First-principles data

* Mn2AlB2 MAB phase (space group Cmmm), (100) surface, 8.7 Å film: DFT (PBE) work function Φ 4.51 eV
* (11-20) NiAs-type SnCu surface, 4.1 Å thick: DFT (PBEsol) work function Φ 4.57 eV
* orthorhombic CrB (chromium monoboride) (space group #63), (001) face, 8.7 Å thick: r2SCAN meta-GGA (remark: doubtful) work function Φ 4.90 eV; vs measured: CrB (Cmcm): work function 3.03 eV (298 K)
* (100) orthorhombic In2Ga3N2As3 surface (space group #44), 3.9 Å thick: rSCAN work function Φ 4.63 eV
* (111) bcc tantalum surface, 10.4 Å thick: DFT (PBE) work function Φ 3.87 eV; vs measured: work function 4 eV (single crystal, (111) face, linear temperature fit extrapolated to 0 K, thermionic emission)
* (110) cubic LiIn surface (space group #221), 18.9 Å thick: r²SCAN+D4 work function Φ 3.56 eV
* (11-20) NiAs-type manganese antimonide surface (space group #194), 8.2 Å thick: DFT (PBE) work function Φ 4.32 eV
* (101) tetragonal KNi2S2 surface (space group #139), 7.3 Å thick: r2SCAN meta-GGA (remark: doubtful) work function Φ 4.24 eV